{"formula": "pre-reactive complex for the protonolysis reaction ZrCl3F + HF → ZrCl2F2 + HCl in the gas phase", "case": "spin singlet", "xc": "PW6B95-D3(BJ)//ωB97X-D3(BJ)", "remark": "not checked against measurements", "relative enthalpy ΔH at 298 K (isolated reactants taken as zero) [kJ/mol]": -27.8}
{"formula": "the reactant complex of the gas-phase insertion Nb(CH3)3Cl2 + SiF2 → Nb(SiF2CH3)(CH3)2Cl2", "case": "singlet", "xc": "PBE0-D3(BJ)//ωB97X-D3(BJ)", "remark": "not checked against measurements", "relative enthalpy ΔH at 298 K (isolated reactants taken as zero) [kJ/mol]": -20.4}
{"formula": "the reactant complex of the gas-phase reaction MoH2Cp2 + Si(NH2)(OSiH3)3 → MoH(NHSi(OSiH3)3)Cp2 + H2", "case": "singlet; second reactant: a molecular model of an amino group on oxide; surface modeled: silicon oxynitride", "xc": "PW6B95-D3(BJ)//ωB97X-D3(BJ)", "remark": "not checked against measurements", "relative enthalpy ΔH at 298 K (isolated reactants taken as zero) [kJ/mol]": -45.6}
{"formula": "the product complex of the gas-phase ligand exchange BCl2CH2CH3 + Zn(C2H5)2 → BCl(CH2CH3)2 + Zn(C2H5)Cl", "case": "singlet", "xc": "PBE0-D3(BJ)//ωB97X-D3(BJ)", "remark": "not checked against measurements", "relative enthalpy ΔH at 298 K (isolated reactants taken as zero) [kJ/mol]": -132.5}
{"formula": "intermediate of the gas-phase silylation Rh(hfac)(CO)2 + SiH2Cl2 → Rh(SiHCl2)(CO)2 + Hhfac", "case": "singlet, whose only reacting bonds are the old Rh-O and the new Rh-Si; Hhfac: hexafluoroacetylacetone (enol), hfac: hexafluoroacetylacetonate", "xc": "r2SCAN-D4//ωB97X-D3(BJ)", "remark": "not checked against measurements", "relative enthalpy ΔH at 298 K (isolated reactants taken as zero) [kJ/mol]": -15.4}
{"formula": "the reactant complex of the gas-phase protolysis RuOF4 + HN(CH3)2 → RuO(N(CH3)2)F3 + HF", "case": "singlet", "xc": "r2SCAN-D4//ωB97X-D3(BJ)", "remark": "not checked against measurements", "relative enthalpy ΔH at 298 K (isolated reactants taken as zero) [kJ/mol]": -134.3}
{"formula": "reactant complex (RC) for the ligand-exchange reaction InH(CH3)2 + AlH3 → InH2(CH3) + AlH2(CH3) in the gas phase", "case": "spin singlet", "xc": "PW6B95-D3(BJ)//ωB97X-D3(BJ)", "remark": "not checked against measurements", "relative enthalpy ΔH at 298 K (isolated reactants taken as zero) [kJ/mol]": -125.5}
{"formula": "the reactant complex of the gas-phase ligand exchange SiH(N(CH3)2)3 + Zn(C2H5)2 → Si(CH2CH3)(N(CH3)2)3 + ZnH(C2H5)", "case": "singlet", "xc": "PBE0-D3(BJ)//ωB97X-D3(BJ)", "remark": "not checked against measurements", "relative enthalpy ΔH at 298 K (isolated reactants taken as zero) [kJ/mol]": -30.6}